Calculated properties

* germanium-I, P<sub>Ge</sub>–H<sub>i</sub> pair, at the measured lattice, charge 0, atom: Ge with 1 P at 2.38 Å and 3 Ge at 2.45 to 2.47 Å, 2.4 Å from the defect: r2SCAN ground-state Bader charge of Ge 0.17 e, Bader charge difference Δq of Ge (defective minus pristine crystal) 0.17 e